Computed values

Q: What does HSE06 ΔSCF on r²SCAN+rVV10 geometries give for a C atom (in a molecule with no bond to the surface; bonded to 3 H and O) of intact adsorbed Hf(MeCp)2Me(OMe) on α-cristobalite SiO₂(101) slab terminated by 2.4 Me3SiO and 2.4 OH groups per nm² of surface (0.61 nm⁻² coverage) (remark: not checked against measurements; one of several forms of this termination)?
A: The core-level C 1s binding-energy shift (relative to C bonded to 3 H and O in gaseous Hf(MeCp)2Me(OMe)) is -1.34 eV.

Q: What does HSE06 ΔSCF on r²SCAN+rVV10 geometries give for a C atom (bonded to 3 H and C) of intact adsorbed acetic acid on hydroxylated monoclinic HfO2(-111), with 2.3 terminal OH, 2.3 bridging OH and 2.3 H2O per nm² (coverage 0.76 per nm²) (remark: not checked against measurements; at best metastable, as a reacted form is lower)?
A: The chemical shift ΔE_b of the carbon 1s binding energy relative to carbon bonded to 3 hydrogen atoms and to carbon in AcOH vapour is -0.66 eV.